First-principles data

[SOGGA] IrSn2 in Fm-3m, Zn substituting for Sn, 1 in 16 (remark: doubtful: it includes the strain energy of another functional's geometry): ΔE_sub = 0.70 eV
[MACE-MPA-0 (machine-learned potential)] TiNb₃Co₈ in P3m1, Sn on the Nb site (next to 12 Co and 4 Nb), 1 in 9: ΔE_sub = 0.39 eV
[HSE06] Zr₂Si₂TeSe in P4mm, In on the Si site, 1 in 8: ΔE_sub = 1.46 eV
[MS0] thortveitite (scandium disilicate) in C2/m, Na on the Sc site, 1 in 6 (remark: doubtful: it includes the strain energy of another functional's geometry): ΔE_sub = 9.17 eV
[SCAN+rVV10] chalcopyrite CuAlS2 in I-42d, Pt substituting for Cu, 1 in 8 (remark: doubtful: it includes the strain energy of another functional's geometry): ΔE_sub = 2.05 eV
[OFR2] WMoS2Se2 in P3m1, Sb substituting for Se (next to 3 Mo), 1 in 8 (remark: doubtful: it includes the strain energy of another functional's geometry): ΔE_sub = 2.05 eV
[rVV10] TiMo2VS8 in P3m1, Sc substituting for Mo (site 1 of 2), 1 in 6: ΔE_sub = -0.24 eV
[r2SCAN+D4] Cd₃ZnS₃Se in Amm2, Au on the Cd site (next to 2 S and 2 Se), 1 in 12 (remark: doubtful: it includes the strain energy of another functional's geometry): ΔE_sub = 2.25 eV
[HSE06] InGaPSb in I212121, As substituting for P, 1 in 8 (remark: doubtful: it includes the strain energy of another functional's geometry): ΔE_sub = -0.06 eV
[PET-OMat-S (machine-learned potential)] Al5AsSb4 in I-4, P substituting for Sb, 1 in 16: ΔE_sub = -0.70 eV
[rVV10] TiPt₄Se₅Te₅ in P3m1, Br on the Te site (site 2 of 5), 1 in 15: ΔE_sub = -0.06 eV
[HSE06] HgZn₅S₄Se₂ in P1, Cd on the Zn site (site 1 of 5), 1 in 10 (remark: doubtful: it includes the strain energy of another functional's geometry): ΔE_sub = 0.41 eV
[SevenNet-l3i5 (machine-learned potential)] Ti₄Ga₂AlGe₅ in C2, Hf on the Ti site (12-fold site), 1 in 16: ΔE_sub = -0.09 eV
[PBEsol] ZrCo3B2 in R-3m, V substituting for Zr (site 1 of 2), 1 in 6: ΔE_sub = 1.08 eV
[HSE06] SrHgO2 in R-3m, In substituting for Hg, 1 in 7 (remark: doubtful: it includes the strain energy of another functional's geometry): ΔE_sub = 0.34 eV
[BEEF-vdW] MnCo2Al in Fm-3m, Fe substituting for Co, 1 in 16 (remark: doubtful): ΔE_sub = 0.44 eV
[r2SCAN] Hf3Mn2Ag in P4/mmm, Au substituting for Ag, 1 in 4: ΔE_sub = -1.06 eV
[PBEsol] Fe₄TiSi₃ in P4/mmm, Ge on the Si site (site 3 of 3), 1 in 12: ΔE_sub = 1.22 eV
[MACE-MPA-0 (machine-learned potential)] Pd₆SnTe₂ in P31m, Se on the Te site, 1 in 12: ΔE_sub = 0.21 eV
[MACE-MPA-0 (machine-learned potential)] Ru (ruthenium), substitutional Lu, 1 in 36: ΔE_sub = 0.79 eV
[r2SCAN+SOC] Hf₄MoPd in P4/mmm, Y on the Hf site (next to 9 Hf, 1 Mo and 4 Pd), 1 in 16 (remark: doubtful: it includes the strain energy of another functional's geometry): ΔE_sub = 0.33 eV
[HSE06] TiCoPdGa in I-4m2, Ge on the Ga site, 1 in 8: ΔE_sub = 0.53 eV
[revTPSS] LaCr₆S₈ in R-3, Cl on the S site (3-fold site), 1 in 16 (remark: doubtful: it includes the strain energy of another functional's geometry): ΔE_sub = -0.03 eV
[PBEsol] LiO (lithium peroxide) in P4₂/mnm, Na on the Li site, 1 in 16: ΔE_sub = 1.06 eV